Computed values

According to LDA, BaAl$_{2}$ZrO$_{6}$ (R32) has an electron band mass of 1.14 m_e. According to RPBE, hafnium orthosilicate (HfSiO$_{4}$) (P2) (remark: doubtful) has an electron band mass of 1.88 m_e. According to GGA-PBE, InGaN2 (P3m1) (at 6 GPa) has an electron band mass of 0.06 m_e. At the GGA-PBEsol level, ordered Si$_{0.5}$Ge$_{0.5}$ (C2/c) (under 2 GPa) (remark: doubtful) shows an electron band mass of 0.26 m_e. At the GGA-PBE level, Sc5AlN6 (C2/m) (+1% uniaxial strain along [100], other dimensions held) (remark: doubtful: the gap is so narrow that the bands may be inverted) shows an electron band mass of 0.26 m_e. According to revPBE, SrBiCuS3 (Cmcm) (remark: doubtful) has an electron band mass of 0.37 m_e. According to GGA-PBE, Sc$_{5}$Ga$_{2}$N$_{7}$ (C2/m) has an electron band mass of 0.34 m_e. At the AM05 level, SrIn2TiO6 (R32) (on the lattice of SrLa2TiO6) shows an electron band mass of 0.45 m_e.